DFT results

Within RPBE//r²SCAN+rVV10, the etch step (*N)2(*NH)SiH + HF(g) + H2O(g) → (*N)2SiHF···*NH2 + H2O(g) (HF adding across the Si-N back bond (to *NH), with H2O as the proton's relay) on β-Si3N4(0001) with 6.0 Si-H and 6.0 NH per nm² (1.50 nm² cell) (remark: not checked against measurements) is found to have a total binding energy of the two coadsorbed reactants relative to the free molecules and surface (negative if bound) of -0.32 eV, a reaction energy from separated reactants to separated products of 0.42 eV, a reaction energy from separated reactants to adsorbed products of 0.55 eV and a desorption energy E_des of the volatile product of -0.12 eV.

Within rev-vdW-DF2//r²SCAN+rVV10, SF6 on the OH/H-terminated Si0.5Ge0.5(100) surface (OH on each dimer's Si, H on its Ge, on alternate sides of the row) (coverage 0.82 per nm², intact) (remark: not checked against measurements; one random arrangement of the alloy; at best metastable, as a reacted form is lower in r2SCAN+rVV10) is found to have an adsorption energy (negative if bound) of -0.20 eV.